- F at an interstitial site in amorphous In-Zn oxide (In:Zn = 1:5 at. ratio), E<sub>F</sub> at the CBM, referenced to ½F<sub>2</sub>: DD-PBE0 (remark: a learned potential made the glass; not checked against measurements) standard deviation of the defect formation energy across sites (q = -1) 0.36 eV
- diamond (carbon), Os<sub>C</sub> center, minimum-energy configuration at every charge state: HSE06 trace of the relaxation volume tensor for q = -1, E<sub>F</sub> at the VBM 14.2 Å^3, relaxation volume (charge state -1, electron reservoir at the CBM) 13.4 Å^3, formation energy shift per percent of tensile biaxial (001) strain, q = -1, at E<sub>F</sub> = E<sub>V</sub> -736 meV/%, minimum ∂E<sub>form</sub>/∂ε over orientations, uniaxial tension along [110] with lateral relaxation, charge state -1, Fermi level at E<sub>v</sub> -385 meV/%, max. dE_f/dε over orientations (uniaxial stress ∥ [110], tensile ε > 0, q = -1, E<sub>F</sub> = E<sub>VBM</sub>) -344 meV/%
- an isolated pair of neutral K and Ga atoms, lowest electronic state found, relative to the separate atoms: scalar-relativistic r²SCAN (remark: not checked against measurements) interaction potential at an internuclear distance of 1.8 Å 4.908 eV, interaction potential at an internuclear distance of 2 Å 2.359 eV, interaction potential at an internuclear distance of 2.2 Å 0.974 eV, interaction potential at an internuclear distance of 2.4 Å 0.233 eV, interaction potential at an internuclear distance of 2.6 Å -0.130 eV, interaction potential at an internuclear distance of 2.8 Å -0.432 eV
- the gas-phase dissociative ionization e⁻ + TaF3(OH) → TaF2(OH) + F⁺ + 2 e⁻: PBE0-D3(BJ)//ωB97X-D3(BJ) (remark: not checked against measurements) minimum energy thermochemically required for the reaction at 0 K 23.18 eV
- substitutional Ni at a lattice site 4.0 Å below the stepped Mo(321) surface: BEEF-vdW on rescaled rev-vdW-DF2 geometries (remark: the same calculation in rev-vdW-DF2 missed its lab check on pure metals) Ni-for-Mo replacement energy (reference states: ferromagnetic solid for Ni, elemental solid for Mo) 0.82 eV
- [GeF<sub>6</sub>]2− in water, singlet state, octahedral geometry: ωB97M-V/SMD//B3LYP-D4 with no outer waters Ge–F Wiberg BO 0.51
- gas-phase reaction Si(CH3)3(OCH3) + HOSiH2OSiH2OH → Si(CH3)3(OSiH2OSiH2OH) + CH3OH, second reactant: a molecular model of a pair of neighbouring silanols; surface modeled: silica: ωB97X-D3(BJ) entropy of activation at 298 K and 1 bar (singlet pathway, from separated reactants) -210.0 J/(mol K), ZPE contribution to ΔH‡ relative to the separated reactants on the singlet surface 4.6 kJ mol⁻¹
- α-gallia, Ta<sub>Ga</sub> center: DD-RSH-CAM emission FWHM at 300 K for hole capture in charge state +1 0.75 eV
- gaseous CH4: PBE0-D3(BJ) dipole moment μ 0.00 D, HOMO level -10.98 eV, computed E<sub>gap</sub> (HOMO-LUMO) 10.92 eV, ZPE 117.4 kJ mol⁻¹, standard-state entropy at 298 K 186 J/(mol K), calculated harmonic wavenumber of the strongest IR absorption band 3167 cm⁻¹
- reaction SiI3CH3* → SiI2CH3* + I* on Si-terminated ZrSi2(021) (axes c < a < b): r²SCAN+rVV10//rev-vdW-DF2 (remark: not checked against measurements) reaction energy with each species adsorbed separately -1.98 eV
- CoCp2 adsorbed on a free monolayer of MoS2, with one top S in 16 missing, coverage 0.72 per nm², intact: RPBE-D3//r²SCAN+rVV10 (remark: not checked against measurements; the gap nearly closes, so it's sensitive to the cell and method) electronic adsorption energy ΔE<sub>ads</sub>, exothermic negative -1.19 eV
- organosilicate glass (SiCOH) with 25% of the bridging O atoms replaced by CH<sub>2</sub> (Si<sub>32</sub>C<sub>16</sub>O<sub>48</sub>H<sub>32</sub> supercell), one Xe atom, at rest in the lowest-energy site of one cell, centered 3.44 Å from the nearest atom of the pristine glass, shortest contact Xe–H 3.44 Å: r²SCAN+rVV10 (remark: the glass is a bond-switching model) Bader topological charge of Xe 0.02 e, max. atomic displ. (host atoms) 0.05 Å, energy cost of deforming the glass 0.00 eV
- NO* on Co/Si-terminated CoSi(100), surface cell area 1.17 nm²: RPBE//rev-vdW-DF2 (remark: not checked against measurements; lies above a mixture of thinner and denser layers in rev-vdW-DF2) integral adsorption energy per adsorbate at 11.1 nm⁻² (negative if bound) -0.96 eV, integral adsorption energy per adsorbate at 11.9 nm⁻² (negative if bound) -0.85 eV
- amorphous Al<sub>2</sub>O<sub>3</sub> with 7.2 OH/nm², reaction O-H* + Ru(EtCp)2 → O-Ru(EtCp)* + EtCpH (Ru(EtCp)2 = bis(ethylcyclopentadienyl)ruthenium) at a full inhibitor layer of ethanol (bound by EtOH + OH* → C2H5O* + H2O; 5.4 per nm²), 1.11 nm² supercell: ωB97M-V//r²SCAN+rVV10 (remark: not checked against measurements; a higher saddle may lie on the way; from a constrained structure, not a true saddle; one patch of a glass that a learned potential made; the slab has a lower form) ΔE‡ relative to the separated reactants 3.70 eV, E<sub>a</sub> from the adsorbed state 4.60 eV, increase in TS energy caused by the inhibitor, relative to the uninhibited surface, each at its best site 2.67 eV
- CH3CH2C(O)CCHCHC(ads) → CH3CH2CO(ads) + CCHCHC(ads) on Co(0001): rev-vdW-DF2 TS bond distance of the cleaving C–C bond 1.90 Å, ν‡ (magnitude of the imaginary frequency, fixed slab) 257 cm⁻¹, net atomic Bader charges summed over the adsorbate in the transition state -1.36 e, E<sub>ZPE</sub>(TS) − E<sub>ZPE</sub>(IS) -0.04 eV
- bare Ru(0001) surface, band of the C-H stretch of CH3 bonded to N (the 2nd highest in wavenumber of 5 such; 4 modes per cell) at the reacting site after the step Hf(NMe2)4 → Hf(NMe2)3* + NMe2*, cell area 1.0 nm²: rev-vdW-DF2 (remark: not checked against measurements; the product may have lower forms) I<sub>IR</sub> per cell (E ⊥ surface) 95 km/mol
- aluminium (space group Fm-3m), B step edge (close-packed, triangular microfacet) on the (111) face, obtained from the unreconstructed stepped (221) surface with single-layer steps and 8.2 Å terraces: RPBE on rescaled PBEsol geometries (remark: rough, as it depends on the slab's thickness; such dipoles came out smaller than the few measured ones) step-induced dipole moment μ per edge repeat (μ > 0 lowers the work function) -0.011 D
- clean silicon (001) 2×1 surface with one gallium atom just beneath the site, reaction SiH3CH3(g) → SiH2CH3* + H* (dissociative adsorption) at the two atoms of one dimer (bare Si and bare Si), 2.36 nm² surface cell: HSE06-D3(BJ)//r²SCAN+rVV10 (remark: not checked against measurements) reactant adsorption energy (negative if bound) -0.73 eV, reaction energy relative to the separated reactants -2.40 eV
- amorphous In2O3, In atom (bonded to 5 O at 2.06 to 2.31 Å), defect-free, quenched sample 4: r2SCAN (remark: such values missed their lab check, which had only other elements; a learned potential made the glass) ¹¹⁵In nuclear quadrupole coupling constant (C_Q) -176 MHz, η<sub>Q</sub> 0.83
- metallic rhodium (space group Fm-3m), tensile axis ∥ [111], all other σ<sub>ij</sub> = 0: r2SCAN (remark: run without spin, though a magnetic state lies lower at the highest stress; past the first instability in r2SCAN) lateral strain ε<sub>lat</sub> normal to the plane containing the load axis and [1-10] at 10% longitudinal tensile strain -1.6 %, lateral strain ε<sub>lat</sub> normal to the plane containing the load axis and [1-10] at 12.5% longitudinal tensile strain -1.9 %, lateral strain ε<sub>lat</sub> normal to the plane containing the load axis and [1-10] at 15% longitudinal tensile strain -2.3 %, lateral strain ε<sub>lat</sub> normal to the plane containing the load axis and [1-10] at 17.5% longitudinal tensile strain -2.5 %, lateral strain ε<sub>lat</sub> normal to the plane containing the load axis and [1-10] at 20% longitudinal tensile strain -2.8 %, lateral strain ε<sub>lat</sub> normal to the plane containing the load axis and [1-10] at 22.5% longitudinal tensile strain -3.0 %
- Mo(N(CH3)2) adsorbed on Mo/N-terminated β-Mo2N(001): rev-vdW-DF2 (remark: this method missed its lab check) formation energy w.r.t. Mo(s) + CH<sub>4</sub>(g) + NH<sub>3</sub>(g) + H<sub>2</sub>(g) 2.30 eV
- the aqueous conversion of [Zr(C2H2O3)(OH)2(H2O)3] (distorted pentagonal bipyramidal, singlet, ligand bound by 1 alcohol O and 1 carboxyl O) to [Zr(C2H3O3)(OH)3(H2O)] (octahedral, singlet, ligand bound by 1 alcohol OH and 1 carboxyl O, protonated at coordinated alcohol O), balanced by liquid water; ligand, in any protonation state: glycolate: r²SCAN-D4/SMD//B3LYP-D4 with no outer waters (remark: not checked against measurements) standard Gibbs energy change at 25 °C -7.9 kJ mol⁻¹
- the gas-phase oxidative addition MoCl4 + N2H4 → Mo(NH2)2Cl4: PBE0-D3(BJ)//ωB97X-D3(BJ) (remark: the same calculation in ωB97M-V missed its lab check on activation energies; DFT didn't confirm the whole path; spin-contaminated) TS enthalpy at 298 K relative to separated reactants (singlet pathway, step 1 of 2) -35.3 kJ mol⁻¹
- low-density a-InGaZnO<sub>4</sub> model with ρ = 5.24 g·cm⁻³, O atom (bonded to 1 Ga and 2 Zn at 1.83 to 2.01 Å), pristine, quenched model 5: r2SCAN (remark: such values missed their lab check; a learned potential made the glass) ¹⁷O QCC (C_Q) -4.58 MHz, η<sub>Q</sub> 0.80